First-principles data

r2SCAN+rVV10 gives a neutral Pt vacancy defect (site 2 of 2) in Pt₂SnTiS₈ (space group P3m1, #156) (36-atom cell) a total spin moment ms of the cell of 2 μB and a maximum spin magnetic moment on a single atom of 0.440 μB. DFT-PBEsol predicts that N substituting for O (site 1 of 2) in Ti₂O₃ (space group Immm, #71) (1 in 27) has a ΔE_sub of 2.03 eV. PET-MAD-S 1.6 (machine-learned potential) gives Cd₃PbSe₂S₂ (space group Cm, #8) a GH of 12.22 GPa, a modulus of elasticity (Hill average) of 32.79 GPa, a maximum zone-centre phonon frequency ω_max of the modelled cell of 307.2 cm^-1, an excess enthalpy over a mechanical mixture of Cm PbCd₃S₄ and Cm PbCd₃Se₄ of -9.245 meV/atom, a Poisson's ratio from the Hill-averaged bulk and shear moduli of 0.342 and a longitudinal sound velocity vl (polycrystalline) of 2.985 km/s. GAM gives Nb substituting for Sc in In₅RhSc (space group P4/mmm, #123) (1 in 4) (remark: doubtful: it includes the strain energy of another functional's geometry) a ΔE_sub of 1.76 eV. DFT-r2SCAN predicts that the (010) facet of MoWLa₂C₃ (space group Cm, #8) (5.1 Å film) has a vacuum work function of 2.75 eV. DFT-HSE06 gives LuTlPo2 (space group R-3m) (remark: doubtful: it includes the strain energy of another functional's geometry) an E_form of -0.95 eV atom⁻¹. DFT (LDA) predicts that Cd substituting for Cu in CuSr₂O₂At (space group R3̄m, #166) (1 in 4) (remark: doubtful: the moment doesn't fit the electron count, so bands are partly filled on this k-mesh) has a total spin moment ms of the cell of 0.852 μB and a maximum spin magnetic moment on a single atom of 0.134 μB. PET-OMat-S (machine-learned potential) gives Ni₅Mo (space group P6̄2m, #189) an E_form of -0.06 eV atom⁻¹. DD-r2SCANH predicts that W substituting for Cr in CrN₂ (space group P6₃/mmc, #194) (1 in 18) has a computed largest Eg near the Fermi energy of 0.778 eV and a computed HOMO-LUMO gap of 0.778 eV. DFT-HSE06 gives AlInZr₂ (space group Pmmm, #47) an electronic DOS in a window of about ±0.2 eV centered on the Fermi energy of 0.467 states/eV per atom and a Fermi velocity averaged over the Fermi surface of 6.216 10⁵ m/s. PBEsol+DMFT predicts that the (100) surface of Fe8Ni (space group I4/mmm) (8.4 Å film) has a largest long-lived d-shell local moment in the paramagnetic state of 2.757 μB and a max. d-shell μ_inst of 2.898 μB. DFT-PBEsol predicts that Y4SiGeS2 (space group I-4m2) (remark: without LO-TO splitting) has an ω_max(Γ) of 299 cm^-1.